crystal  space group  case  method  remark  result
Cr$_{2}$CdS$_{4}$  I4$_{1}$/amd  Fe substitutional on Cd, 1 of 4 replaced  LDA  doubtful: the moment doesn't fit the electron count, so bands are partly filled on this k-mesh  total spin magnetic moment of the cell 23.69 μB; largest on-site spin moment 3.223 μB
SnGeSb$_{4}$Te$_{8}$  C2/m  two-dimensional structure, 2L  rev-vdW-DF2  -  ionization energy 4.8 eV
Ag$_{3}$Sb  Pmm2  -  PBEsol  -  DOS near E$_{F}$ (about ±0.4 eV) 0.284 states/eV per atom
PtNiTi$_{2}$Si$_{2}$  P$\bar{4}$m2  -  PET-OMat-S (machine-learned potential)  -  average volume per atom 16 Å3/atom
BiSb$_{3}$Te$_{6}$  Cm  neutral missing Te atom (site 5 of 6), 30-site supercell, all Δμ = 0 relative to the elemental phases  LDA  doubtful: it includes the strain energy of another functional's geometry  E$_{form}$ 1.6 eV
(010) double perovskite TaLa$_{2}$LiO$_{6}$ surface  -  d$_{slab}$ = 11.5 Å  vdW-DF-cx  doubtful: it includes the strain energy of another functional's geometry  surface energy per unit area 1.4 J/m²
zinc blende SiGe  -  -  GFN1-xTB (tight binding)  -  K$_{0}$ 76 GPa
β-Si3N4  P63/m  neutral N vacancy (site 1 of 2), 28-atom cell, Si-rich  PBE  -  E$_{form}$ 3.6 eV